[r2SCAN+rVV10 on rev-vdW-DF2 geometries] bare WC(0001), ending in W, ordered monolayer of the phosphonic acid C4H11O3P (R-PO(OH)2 → RPO3H* + ½ H2, R = butyl), 4.55 molecules per nm², 1 per cell (remark: this kind of calculation missed its lab check; such changes were mostly too negative): work function shift ΔΦ on coating = -3.08 eV
[r2SCAN+rVV10] initially unpassivated aluminum (100) surface with bromine adsorbed to an areal density of 6.3 atoms/nm², 1.27 nm² cell (remark: a rebuilt layer, which a real surface needn't reach): pre-modification mean Bader charge of surface Al that becomes bonded to 1 added Br = 0.00 e, mean Bader charge of surface Al bonded to 1 added Br, after modification = 0.44 e, d_bb(Al–Al), mean over intact back bonds, before modification, surface Al bonded to 1 added Br = 2.841 angstrom, d_bb(Al–Al), mean over intact back bonds, after modification, surface Al bonded to 1 added Br = 2.947 angstrom
[r2SCAN+rVV10] non-polar Pbcn phase of HfO2 with 3.12% of the cations replaced by Ba and 6.25% by Ta, stress-free, one quasi-random Hf29Ta2BaO64 cell: CN_eff(O) = 2.8, mean bond length of oxygen atoms = 2.077 angstrom
[rev-vdW-DF2] CF2C(O)CC(CF2)O adsorbed on Al/Cu-terminated η2-CuAl(001) (axes b < c < a): nearest-neighbour O_ads–Al_surf distance = 1.78 angstrom, nearest-neighbour C_ads–Al_surf distance = 2.01 angstrom, nearest-neighbour C_ads–Cu_surf distance = 2.23 angstrom, longest O–C bond in the adsorbed species = 1.35 angstrom, maximum C–C bond distance in the adsorbate = 1.49 angstrom, longest C–F bond in the adsorbed species = 1.38 angstrom
[r2SCAN on r2SCAN+rVV10 geometries] OH-terminated m-ZrO2(-111) (4.5 bridging OH nm⁻²), C atom (bonded to H, C and N; 1.6 Å above the adsorbate-free surface's top heavy atom) of intact adsorbed imidazole, coverage 0.75 per nm²: ground-state partial charge on C from Bader analysis = 0.57 e, net Bader charge of the core-ionized carbon atom, core-hole charge included = -0.79 e, ΔN_Bader of the adsorbate (core-hole state minus ground state, overestimates charge transfer) = 0.11
[r2SCAN on HSE06 geometries] AlN, Hf-Ti pair (Hf_Al–Ti_Al), charge +1, spin 1/2, about Cs symmetry, nucleus: Al with 4 N at 1.88 to 1.93 Å, 2.99 Å from the atom with the most spin (remark: the isotropic part lacks core polarization): isotropic hyperfine parameter a for ²⁷Al = 25.6 MHz, ²⁷Al anisotropic hyperfine constant b (A∥ = a + 2b) = 1.12 MHz
[DFT-r2SCAN] HF-modified H-Si(110) (originally one H on each top Si, 1.6 HF/nm² added), recoil ejection of SiHF2 from the surface, kick along the outward normal to the group SiHF2 as a whole, which has 1 Si-Si bond to the surface and whose Si lies 0.91 Å below the highest atom, 1.25 nm² cell at 0 K (remark: this method missed its lab check on differences between elements' cohesive energies): E_removal (neutral SiHF2 to infinite separation, unrelaxed) = 2.98 eV
[rev-vdW-DF2] H loss from CH3CH2CH2CH3* to give CH3CH2CH2CH2* and H* on the Si-terminated (210) facet of TiSi (axis convention b < c < a): breaking C-H bond distance at the TS = 1.71 angstrom, modulus of the imaginary harmonic frequency of the transition structure on a rigid slab = 920 cm-1, net adsorbate charge at the transition state from Bader analysis = -0.60 e, ZPE correction to E_a,fwd = -0.20 eV